Simulation summary

compound, case, theory, remark, result
gas-phase dissociative ionization e⁻ + SiH3(NHtBu) → SiH2(NHtBu) + H⁺ + 2 e⁻, -, B2GP-PLYP-D3(BJ)//ωB97X-D3(BJ), not checked against measurements, thermochemical threshold Eth(0 K) 17.31 eV
(211)-twin boundary in MnP-prototype NiSi, -, RPBE, not checked against measurements, work of separation into two free surfaces 2.49 J/m^2
"fluorinated monoclinic HfO2(-111), with 18.3 F per nm²", "etch step *HfF5 + *O + HF(g) + H2O(g) → *HfF5-F + *O-H + H2O(g) (HF splitting its H-F bond over HfF5 and O, with H2O as the proton's relay), 1.31 nm² cell", ωB97M-V//r²SCAN+rVV10, "not checked against measurements; other bonds change too; the product isn't quite the equation's; the surface is metastable, as it has a lower form", "ΔE_rxn (separated reactants → separated products) 0.13 eV; ΔE from separated reactants to adsorbed products, prior to desorption -0.77 eV; desorption energy of the product molecule 0.90 eV"
1L WS₂ covered by amorphous HfO₂, O atom (bonded to 1 H at 0.97 Å and 1 Hf at 1.93 Å with an angle of 124°; 1.4 Å into the amorphous HfO2 from the interface) in a stack, r²SCAN ΔSCF on HSE06+D3(BJ) geometries, atoms' shifts narrowly missed their lab check; one small model of the interface, ΔEB(O 1s) referenced to the average line position inside the a-HfO₂ layer 0.14 eV
reaction Al(Me-amd)(CH3)* → Al(CH3)* + Me-amd* on Rh(111), "Me-amd: N,N'-dimethylacetamidinate", rev-vdW-DF2, this method missed its lab check, "forward barrier Ea,fwd, referenced to the adsorbed reactant 0.43 eV"
α-cristobalite SiO₂(101) slab terminated by 4.9 single Si–OH groups per nm² of surface, "etch step (*O)SiF3 + CH2F2(g) → *OCH2F + SiF4(g) (CH2F2 breaking the last Si-O back bond; once the site has reacted with 2 HF), cell area 1.63 nm²", HSE06-D3(BJ)//r²SCAN+rVV10 with a CCSD(T) cluster correction, r2SCAN+rVV10 missed its lab check on barriers, Ea (from the adsorbed state) 2.73 eV; transition-state energy minus the sum of the isolated reactant energies 2.39 eV; reverse barrier from the adsorbed products 2.83 eV
an O vacancy in amorphous In-Ga-Zn oxide (In:Ga:Zn = 3:1:1), mean over sites, DD-PBE0, a learned potential made the glass; not checked against measurements, "minimum single-hop barrier for vacancy migration, q = +2 0.57 eV"
"AB-type thermal ALD of IrSi (A = IrCl(CO)₃, B = SiH₄) on Si-terminated IrSi(011) (cell axes b < a < c)", "doses: 10 Pa for 2 s then 100 Pa for 10 s, with 5 s purges", a mean-field microkinetic model on r²SCAN+rVV10//rev-vdW-DF2 (worse than guessing on published processes), "this model missed its lab check; growth from the precursor alone may be false; the model has no sink for the precursor's carbon, so any that stays limits growth; some by-products' volatility is assumed; self-limited growth, off the film's composition, with solid SiO2 favoured", net Ir growth per cycle at 300 °C 2.4 atoms/nm²; net Si growth per cycle at 300 °C 4.0 atoms/nm²